[DFT (LDA)] AsCuGe2Sb2 (Cm) (remark: doubtful: it includes the strain energy of another functional's geometry): energy of mixing from CuGe2As3 and CuGe2Sb3 in the Imm2 structure = -4.265 meV/atom